{"formula": "α-cristobalite SiO2(101) with 4.9 single silanols per nm²", "case": "band of the symmetric N-C stretch of CH2 bonded to C and N (mixed with the Si-N stretch of N bonded to two C and Si; C-C stretch of CH3 bonded to C; one mode per cell) at the reacting site after the step O-H* + SiMe3(NEt2) → O-SiMe2(NEt2)* + CH4, 1.6 nm² cell", "xc": "r2SCAN+rVV10", "remark": "such values missed their lab check in r2SCAN+rVV10; the product may have lower forms", "harmonic wavenumber [cm-1]": 894}